HSE06, on the structure from r²SCAN gives Fe2GeO4 (Fd-3m) a high-frequency dielectric constant of 4.22.
DFT (r2SCAN) gives ZrSi<sub>2</sub>O<sub>6</sub> (C2/c) a high-frequency dielectric constant of 2.99, a frequency of the lowest Γ-point optical mode of 97 cm-1, a highest Γ-point phonon frequency including LO–TO splitting of 1185 cm-1 and an average polar-mode frequency ⟨ω⟩ of 326 cm-1.
hybrid DFT (HSE06) predicts that wurtzite-derived Mg<sub>2</sub>SbN<sub>3</sub> has a high-frequency dielectric constant of 4.69, a frequency of the lowest Γ-point optical mode of 142 cm-1 and a highest Γ-point phonon frequency including LO–TO splitting of 825 cm-1.
HSE06, on the structure from r²SCAN+U predicts that double perovskite Ba<sub>2</sub>MnMoO<sub>6</sub> has a high-frequency dielectric constant of 4.71.
DFT (r2SCAN) gives ordered CuGaTe<sub>1.5</sub>S<sub>0.5</sub> (C2) a high-frequency dielectric constant of 10.79, a frequency of the lowest Γ-point optical mode of 63 cm-1, a highest Γ-point phonon frequency including LO–TO splitting of 321 cm-1 and a Pekar factor 1/ε<sub>∞</sub> − 1/ε_0 of 0.0162.
r²SCANh gives chalcopyrite CuAlTe<sub>2</sub> a high-frequency dielectric constant of 7.83, a frequency of the lowest Γ-point optical mode of 61 cm-1 and a highest Γ-point phonon frequency including LO–TO splitting of 337 cm-1.
hybrid DFT (HSE06) gives orthorhombic Al<sub>2</sub>Mo<sub>3</sub>O<sub>12</sub> a high-frequency dielectric constant of 2.89, a frequency of the lowest Γ-point optical mode of 39 cm-1 and a highest Γ-point phonon frequency including LO–TO splitting of 1068 cm-1.
DFT (r2SCAN) predicts that lanthanum bismuth telluride (LaBi<sub>3</sub>Te<sub>6</sub>) (R3m) has a high-frequency dielectric constant of 18.00.
HSE06, on the structure from r²SCAN gives CuMoO<sub>4</sub>-III a high-frequency dielectric constant of 5.27.
DFT (r2SCAN) predicts that ordered Mg<sub>0.25</sub>Zn<sub>0.75</sub>O (Cm) has a high-frequency dielectric constant of 3.81, a frequency of the lowest Γ-point optical mode of 102 cm-1, a highest Γ-point phonon frequency including LO–TO splitting of 632 cm-1 and an average polar-mode frequency ⟨ω⟩ of 404 cm-1.
HSE06, on the structure from r²SCAN+U predicts that calcium molybdenum oxide (CaMo<sub>2</sub>O<sub>4</sub>) (Fd-3m) has a high-frequency dielectric constant of 4.43.
HSE06, on the structure from r²SCAN gives gadolinium gallium garnet (Gd<sub>3</sub>Ga<sub>5</sub>O<sub>12</sub>) a high-frequency dielectric constant of 3.75.